First-principles data

At the DFT (r2SCAN) level, cubic Ti₂CoIr (Fm-3m, no. 225) shows a relative change in magnetic moment per unit volumetric strain, (dM/M)/(dV/V) of 0.74 and an incompressibility K of 201 GPa. According to DFT (r2SCAN), trigonal Ba₃Sc₂NbO₉ (P-3m1, no. 164) has a relative change in magnetic moment per unit volumetric strain, (dM/M)/(dV/V) of 0.49 and an incompressibility K of 146 GPa. According to DFT (r2SCAN), tetragonal Hf₂MnCo (P4/mmm, no. 123) has a relative change in magnetic moment per unit volumetric strain, (dM/M)/(dV/V) of 2.99 and an incompressibility K of 158 GPa. At the DFT (r2SCAN) level, hexagonal Y₃CoGa₃Si₂ (P-62m, no. 189) shows a relative change in magnetic moment per unit volumetric strain, (dM/M)/(dV/V) of 12.9 and an incompressibility K of 91.1 GPa. At the r2SCAN+rVV10 level, orthorhombic In₂CrSe₄ (Imma, no. 74) shows a relative change in magnetic moment per unit volumetric strain, (dM/M)/(dV/V) of 0.32 and an incompressibility K of 61.7 GPa. At the DFT (r2SCAN) level, tetragonal MnPtZn₂ (I4/mmm, no. 139) shows a relative change in magnetic moment per unit volumetric strain, (dM/M)/(dV/V) of 0.42 and an incompressibility K of 144 GPa. According to DFT (r2SCAN), tetragonal FeIr₄CuGa₂ (P4/mmm, no. 123) has a relative change in magnetic moment per unit volumetric strain, (dM/M)/(dV/V) of 0.39 and an incompressibility K of 254 GPa. At the DFT (r2SCAN) level, GdRh2Si2 (I4/mmm) shows a relative change in magnetic moment per unit volumetric strain, (dM/M)/(dV/V) of -0.01 and an incompressibility K of 161 GPa. At the DFT (r2SCAN) level, orthorhombic GdRhIn₂ (Cmcm, no. 63) shows a relative change in magnetic moment per unit volumetric strain, (dM/M)/(dV/V) of 0.04 and an incompressibility K of 93.3 GPa. At the DFT (r2SCAN) level, cubic Co₇Ni₉ (Pm-3m, no. 221) shows a relative change in magnetic moment per unit volumetric strain, (dM/M)/(dV/V) of 0.34 and an incompressibility K of 191 GPa. At the DFT (r2SCAN) level, CeNi2B2C (I4/mmm) shows a relative change in magnetic moment per unit volumetric strain, (dM/M)/(dV/V) of 5.57 and an incompressibility K of 179 GPa. According to DFT (r2SCAN), tetragonal NiPt₃ (I4/mmm, no. 139) has a relative change in magnetic moment per unit volumetric strain, (dM/M)/(dV/V) of 1.60 and an incompressibility K of 247 GPa. According to r2SCAN+U, TlNiO3 (Pnma) has a relative change in magnetic moment per unit volumetric strain, (dM/M)/(dV/V) of 1.41 and an incompressibility K of 171 GPa. At the DFT (r2SCAN) level, rhombohedral Ba₇Al₁₀ (R-3m, no. 166) shows a relative change in magnetic moment per unit volumetric strain, (dM/M)/(dV/V) of -0.26 and an incompressibility K of 32.1 GPa. According to DFT (r2SCAN), tetragonal Fe₅Ga₂Si (I4/mmm, no. 139) has a relative change in magnetic moment per unit volumetric strain, (dM/M)/(dV/V) of 0.78 and an incompressibility K of 154 GPa. According to r2SCAN+rVV10, hexagonal La₆PdTe₂ (P-62m, no. 189) has a relative change in magnetic moment per unit volumetric strain, (dM/M)/(dV/V) of 3.07 and an incompressibility K of 49.1 GPa. According to DFT (r2SCAN), Ti5InGa3 (P63/mcm) has a relative change in magnetic moment per unit volumetric strain, (dM/M)/(dV/V) of 4.86 and an incompressibility K of 118 GPa. At the DFT (r2SCAN) level, orthorhombic Sr₅Mg₂Zn (Pbam, no. 55) shows a relative change in magnetic moment per unit volumetric strain, (dM/M)/(dV/V) of 1.28 and an incompressibility K of 17.4 GPa. At the DFT (r2SCAN) level, Pd8Cu3 (C2/m) shows a relative change in magnetic moment per unit volumetric strain, (dM/M)/(dV/V) of 2.23 and an incompressibility K of 177 GPa. At the DFT (r2SCAN) level, tetragonal HfTiNbZn (P4mm, no. 99) shows a relative change in magnetic moment per unit volumetric strain, (dM/M)/(dV/V) of 7.88 and an incompressibility K of 109 GPa. According to DFT (r2SCAN), SrNi4In2 (I4/mcm) has a relative change in magnetic moment per unit volumetric strain, (dM/M)/(dV/V) of 5.00 and an incompressibility K of 84.5 GPa. According to DFT (r2SCAN), La3Sc2 (R-3m) has a relative change in magnetic moment per unit volumetric strain, (dM/M)/(dV/V) of 3.07 and an incompressibility K of 30.2 GPa. According to DFT (r2SCAN), Ca2MgGe2 (P4/mbm) has a relative change in magnetic moment per unit volumetric strain, (dM/M)/(dV/V) of 0.03 and an incompressibility K of 50.2 GPa. At the DFT (r2SCAN) level, triclinic Bi₂Cu₅B₄O₁₄ (P-1, no. 2) shows a relative change in magnetic moment per unit volumetric strain, (dM/M)/(dV/V) of 0.04 and an incompressibility K of 54.3 GPa. According to DFT (r2SCAN), FeCoB (Pmma) has a relative change in magnetic moment per unit volumetric strain, (dM/M)/(dV/V) of 0.64 and an incompressibility K of 247 GPa. According to DFT (r2SCAN), rhombohedral Sc₅C (R-3m, no. 166) has a relative change in magnetic moment per unit volumetric strain, (dM/M)/(dV/V) of 0.65 and an incompressibility K of 67.4 GPa. At the DFT (r2SCAN) level, tetragonal CrMnNi₂ (I4/mmm, no. 139) shows a relative change in magnetic moment per unit volumetric strain, (dM/M)/(dV/V) of 0.94 and an incompressibility K of 157 GPa. At the DFT (r2SCAN) level, cubic LaSc₇ (Fm-3m, no. 225) shows a relative change in magnetic moment per unit volumetric strain, (dM/M)/(dV/V) of 0.79 and an incompressibility K of 47.2 GPa. At the DFT (r2SCAN) level, cubic Ni₃FeS₄ (P-43m, no. 215) shows a relative change in magnetic moment per unit volumetric strain, (dM/M)/(dV/V) of 2.01 and an incompressibility K of 53.1 GPa. At the DFT (r2SCAN) level, orthorhombic V₂Co₃Ni₃ (Pmmm, no. 47) shows a relative change in magnetic moment per unit volumetric strain, (dM/M)/(dV/V) of 3.70 and an incompressibility K of 198 GPa. According to r2SCAN+U, monoclinic Ni₂MnPtO₈ (P2/m, no. 10) has a relative change in magnetic moment per unit volumetric strain, (dM/M)/(dV/V) of 2.57 and an incompressibility K of 135 GPa. At the DFT (r2SCAN) level, tetragonal Sc₄Sn₂N (I4/mmm, no. 139) shows a relative change in magnetic moment per unit volumetric strain, (dM/M)/(dV/V) of 1.50 and an incompressibility K of 88.9 GPa.